According to GGA-PBEsol, BaSO3 [P21/m] has a calculated band-gap energy of 4.28 eV.